Calculated properties

- WSSe, atomically thin sheet: rSCAN (remark: doubtful: it includes the strain energy of another functional's geometry) ΔH_f -0.75 eV per atom
- hexagonal FeNiGe: DFT (PBE) electronic density of states near the Fermi level (within about 0.4 eV) 0.921 states/eV per atom, spin polarisation in the vicinity of the Fermi level -50.66 %, maximum site-projected spin moment 2.300 Bohr magnetons
- NiCuAl (I4mm): DFT (PBE) volume per atom 12.2 Å^3/atom
- Y6AlGaC2 (R-3m), 2 + 2 superlattice: r2SCAN meta-GGA volume per atom 23.1 Å^3/atom